| Formula | Space group | System | Method | Remark | Surface energy γ [J/m^2] | experiment |
|---|---|---|---|---|---|---|
| ScAg2Al | Fm-3m | (110) surface, 6.9 Å film | DFT-PBEsol | - | 1.3 | - |
| scheelite LuVO4(001) slab | - | 5.5 Å film | MACE-MPA-0+D3(BJ) (machine-learned potential) | - | 1.0 | - |
| rhombohedral AlP(0001) slab | R-3m | 13.2 Å film | PET-OMAD-S (machine-learned potential) | - | 1.2 | - |
| orthorhombic NiSi(010) slab | Pmmn | 8.2 Å film | DFT-PBEsol | - | 1.9 | - |
| PbGeSSe | Pmn21 | (010) surface, 11.5 Å film | DFT-PBEsol | - | 0.2 | - |
| L10 FeNi(110) slab | P4/mmm | 3.5 Å film | DFT-r2SCAN | doubtful: it includes the strain energy of another functional's geometry | 2.5 | - |
| rock-salt CdO(110) slab | - | 5.1 Å film | DFT-PBE | - | 1.2 | CdO (Fm-3m): mean surface energy 0.5 J/m² (rough surface enthalpy from heat of dissolution of powder, heat of solution calorimetry) |
| orthorhombic TiNb2N3(010) slab | Cmcm | 22.9 Å film | DFT-PBEsol | - | 2.4 | - |
| Ni | Fm-3m | (111) surface, 6.1 Å film | DFT (LDA) | doubtful: it includes the strain energy of another functional's geometry | 2.9 | Ni (Fm-3m): mean surface energy 1.9 J/m² (at high temperature, weighted wire creep) |
| Ca2P | R-3m | (11-20) surface, 14.6 Å film | DFT-PBEsol | doubtful: it includes the strain energy of another functional's geometry | 0.7 | - |
| B3 AlAs(110) slab | - | 10.0 Å film | PET-OMAD-S (machine-learned potential) | - | 0.8 | - |
| B1 ZrN(001) slab | - | 13.7 Å film | PET-OMat-S (machine-learned potential) | - | 1.2 | - |
| MnMoO4 | P2/c | (001) surface, 4.7 Å film | DFT (LDA) | not the ground state | 1.3 | - |
| CoCu | P-6m2 | (11-20) surface, 6.2 Å film | DFT-PBEsol | doubtful: it includes the strain energy of another functional's geometry | 2.7 | - |
| rock-salt PbTe(001) slab | Fm-3m | 13.1 Å film | DFT-r2SCAN | doubtful: it includes the strain energy of another functional's geometry | 0.2 | - |
| tetragonal YSc2InN4(100) slab | I4/mmm | 4.6 Å film | PET-OMAD-S (machine-learned potential) | - | 1.0 | - |
| tetragonal Bi2O2Te(101) slab | I4/mmm | 7.6 Å film | DFT-PBEsol | - | 0.5 | - |
| trigonal WVN2(10-10) slab | P-3m1 | 9.7 Å film | DFT-PBE | - | 2.1 | - |
| rhombohedral InGa3AlP5(11-20) slab | R3m | 3.9 Å film | DFT-PBEsol | - | 0.7 | - |
| rhombohedral CdInAlO4(11-20) slab | R3m | 5.0 Å film | PBEsol+D3(BJ) | doubtful: it includes the strain energy of another functional's geometry | 1.5 | - |
| orthorhombic TiNiSi2(100) slab | Pmn21 | 7.6 Å film | DFT-PBEsol | - | 1.6 | - |
| hexagonal VMoN2(11-20) slab | P63/mmc | 6.9 Å film | DFT-r2SCAN | - | 2.8 | - |
| A-type Y2O3(0001) slab | P-3m1 | 17.4 Å film | optB88-vdW | doubtful: it includes the strain energy of another functional's geometry | 1.0 | Y2O3 (cubic, Ia-3): mean surface energy 1.66 J/m² (surface enthalpy) |
| baddeleyite-type TaNO(010) slab | - | 10.1 Å film | AM05 | doubtful: it includes the strain energy of another functional's geometry | 3.2 | - |